Computed values

With r2SCAN molecular dynamics, we obtain for the recoil ejection of GeH from the surface of Si₀.₅Ge₀.₅(100)-(2×1):H surface with one H bonded to each dimer atom (kick 50° from the outward normal at a random open azimuth to the group GeH as a whole, which has 2 Ge-Ge and 1 Ge-Si bonds to the surface and whose Ge lies 1.45 Å below the highest atom, 1.22 nm² cell at 0 K, one trajectory after a recoil of 9.039 eV) a normal component of the GeH kinetic energy after 205.89 fs of 0.33 eV, a normal component of the GeH kinetic energy after 269.44 fs of 0.19 eV and a normal component of the GeH kinetic energy after 344.25 fs of 0.16 eV.